Simulation summary

compound  symmetry  system  functional  remark  result
hafnium dioxide (HfO$_2$)  #29  titanium atom occupying a hafnium lattice site paired with hydrogen in an interstitial position, charge +2, spin 1/2, about C1 symmetry, nucleus: O with 1 Ti at 2.07 Å, 2 Hf at 2.16 to 2.31 Å and 1 O at 2.23 Å, with the most spin  HSE06 hybrid DFT  the electron may be partly the host's own  ¹⁷O isotropic hyperfine coupling constant -61.5 MHz; electron–nuclear dipolar coupling constant T for ¹⁷O (A∥ = A$_{iso}$ + 2T) -83.8 MHz; ¹⁷O quadrupole coupling constant -7.40 MHz; η$_Q$ 0.15; spin density integrated over the atom's Voronoi cell 0.528 electrons; s-projected spin magnetization within the atom's PAW sphere 0.011 electrons
α-quartz germanium oxide  #152  aluminum atom occupying a germanium lattice site paired with a nitrogen atom occupying an oxygen lattice site, charge 0, spin 1, about C1 symmetry, nucleus: O with 2 Ge at 1.73 to 1.74 Å, 2.68 Å from the atom with the most spin  HSE06 hybrid DFT  -  ¹⁷O isotropic hyperfine coupling constant -8.92 MHz; electron–nuclear dipolar coupling constant T for ¹⁷O (A∥ = A$_{iso}$ + 2T) -2.33 MHz; ¹⁷O quadrupole coupling constant -7.50 MHz; η$_Q$ 0.56; spin density integrated over the atom's Voronoi cell 0.028 electrons; s-projected spin magnetization within the atom's PAW sphere 0.002 electrons
corundum (aluminium oxide)  -  silicon atom occupying an aluminum lattice site paired with an yttrium atom occupying an aluminum lattice site, charge 0, spin 1/2, about C3 symmetry, nucleus: O with 2 Al at 1.77 to 1.79 Å and 1 Y at 2.17 Å, 2.35 Å from the atom with the most spin, mean of 3 alike  PBEsol on HSE06 geometries  this charge is never the stable one  ¹⁷O isotropic hyperfine coupling constant -75.1 MHz; electron–nuclear dipolar coupling constant T for ¹⁷O (A∥ = A$_{iso}$ + 2T) -15.2 MHz; ¹⁷O quadrupole coupling constant -2.88 MHz; spin density integrated over the atom's Voronoi cell 0.108 electrons
rutile titania  #136  ruthenium atom occupying a titanium lattice site, charge +1, spin 3/2, about D2h symmetry, nucleus: O with 3 Ti at 1.94 to 1.99 Å, 4.57 Å from the atom with the most spin, mean of 8 alike  r2SCAN on HSE06 geometries  in a test radical the isotropic part was over 25% off the all-electron value  ¹⁷O isotropic hyperfine coupling constant -0.20 MHz; electron–nuclear dipolar coupling constant T for ¹⁷O (A∥ = A$_{iso}$ + 2T) -0.30 MHz
hexagonal lanthanum(III) oxide  -  yttrium atom occupying a lanthanum lattice site paired with interstitial oxygen, charge -1, spin 1/2, about Cs symmetry, nucleus: O with 1 O at 2.09 Å, 1 Y at 2.17 Å and 2 La at 2.39 Å, part of the defect and with the most spin  r2SCAN on HSE06 geometries  this charge is never the stable one; in a test radical the isotropic part was over 25% off the all-electron value  ¹⁷O isotropic hyperfine coupling constant -116 MHz; electron–nuclear dipolar coupling constant T for ¹⁷O (A∥ = A$_{iso}$ + 2T) -82.5 MHz
C-type yttrium(III) oxide  -  zirconium atom occupying an yttrium lattice site paired with an yttrium vacancy defect, charge -1, spin 1/2, on the Y site with 6 O at a mean 2.28 Å and the Y site with 6 O at a mean 2.28 Å, about C1 symmetry, nucleus: O with 3 Y at 2.28 to 2.40 Å, with the most spin  HSE06 hybrid DFT  this charge is never the stable one  ¹⁷O isotropic hyperfine coupling constant -40.8 MHz; electron–nuclear dipolar coupling constant T for ¹⁷O (A∥ = A$_{iso}$ + 2T) -126 MHz; ¹⁷O quadrupole coupling constant -16.0 MHz; η$_Q$ 0.03; spin density integrated over the atom's Voronoi cell 0.887 electrons; s-projected spin magnetization within the atom's PAW sphere 0.012 electrons
HZO (HfZrO$_4$)  #7  gallium atom occupying a hafnium lattice site paired with a titanium atom occupying a hafnium lattice site, polar orthorhombic phase, Hf and Zr in alternate (001) planes, charge 0, spin 1/2, about C1 symmetry, nucleus: O with 1 Ti at 1.85 Å and 1 Zr at 2.18 Å, with the most spin  r2SCAN on HSE06 geometries  a lower, rearranged state exists; in a test radical the isotropic part was over 25% off the all-electron value  ¹⁷O isotropic hyperfine coupling constant -73.6 MHz; electron–nuclear dipolar coupling constant T for ¹⁷O (A∥ = A$_{iso}$ + 2T) -76.9 MHz
monoclinic ZrO2  P21/c  Ta on Zr's site next to Y on Zr's site, charge +1, spin 1/2, about C1 symmetry, nucleus: O with 3 Zr at 2.03 to 2.18 Å, 2.77 Å from the atom with the most spin  DD-PBE0 on HSE06 geometries  -  ¹⁷O isotropic hyperfine coupling constant -9.22 MHz; electron–nuclear dipolar coupling constant T for ¹⁷O (A∥ = A$_{iso}$ + 2T) -10.5 MHz; ¹⁷O quadrupole coupling constant -1.37 MHz; spin density integrated over the atom's Voronoi cell 0.061 electrons